compound & system & theory & remark & lowest resonant phonon-scattering frequency (sharp or broad, from the scattering phase shifts) [THz] \\
\hline
diamond (C) & Re_{C} center, charge -1 & PBEsol (partly with r2SCAN force constants) + T-matrix & not checked against measurements; from a small supercell, whose images affect the defect strongly & 4.7 \\
4H-SiC & Re_{Si} center, 4H polytype, hexagonal (h) Si site, charge +1, 2 unpaired electrons & r2SCAN + T-matrix & not checked against measurements; the defect's scattering is probably a little low; a charged defect's resonance can depend on the cell's size; leaves out scattering by the defect's spin or reorientation & 3.8 \\